{"compound": "α-cristobalite SiO2(101) with 4.9 single silanols per nm²", "system": "Bi atom (in C6H18BiClSbSi2; bonded to Cl and Sb, and to O of the surface) of the adsorbed product of the step O-BiCl2* + Sb(SiMe3)3 → O-BiCl(Sb(SiMe3)2)* + SiMe3Cl (earlier: BiCl3 binds at O-H and loses Cl as HCl), coverage 0.61 per nm²", "method": "r²SCAN ΔSCF on r²SCAN+rVV10 geometries", "remark": "not checked against measurements; the product may have lower forms; less sure, as electrons probably drifted into a level that the hole pulls down", "core-level Bi 4f7/2 binding-energy shift (relative to Bi bonded to 3 Cl in gaseous BiCl3) [eV]": -2.20, "final-state (screening) part of the Bi 4f7/2 shift (relative to Bi bonded to 3 Cl in gaseous BiCl3) [eV]": -1.29}